Experiment gives Rh (Fm-3m) a bulk modulus of 270.5 GPa (fcc). Calculations on Rh (space group Fm-3m) with DFT (PBE) yield a bulk elastic modulus of 259 GPa.
Calculations on Li2PtH4 (space group I4/mmm) with MACE-MPA-0 (machine-learned potential) yield a bulk elastic modulus of 40 GPa.
With CHGNet 0.3.0 (machine-learned potential), we obtain for K4HfCO6 (space group Imm2) a bulk elastic modulus of 35 GPa.
With rVV10, we obtain for GeSb2S4 (space group R3m) a bulk elastic modulus of 40 GPa.
Calculations on In3GaAs4 (space group P-43m) with revPBE+D3 yield a bulk elastic modulus of 54 GPa.
Calculations on Zn2InAl3O8 (space group R-3m) with DFT (PBEsol) yield a bulk elastic modulus of 181 GPa.
With PET-MAD-S 1.6 (machine-learned potential), we obtain for SnGe3Si2N8 (space group C2) a bulk elastic modulus of 213 GPa.
Experiment gives unstrained GeS (alpha-SnS type, Pnma) a bulk modulus of 40.7 GPa. Calculations on GeS (germanium monosulfide) (space group Pnma) (lattice fixed to that of GeSe) with DFT-LDA yield a bulk elastic modulus of 15 GPa.
With PET-OMat-S (machine-learned potential), we obtain for LiLaCdAs2 (space group Pmmm) (lattice fixed to that of LiLaCdP2) a bulk elastic modulus of 80 GPa.
With DFT (PBE), we obtain for ZnSiN2 (zinc silicon nitride) (space group R3m) a bulk elastic modulus of 166 GPa.
Calculations on ZrSiC2 (space group P3m1) with DFT (PBE) yield a bulk elastic modulus of 158 GPa.
Calculations on CdHgZnS3 (space group P3m1) with PET-MAD-S 1.6 (machine-learned potential) yield a bulk elastic modulus of 61 GPa.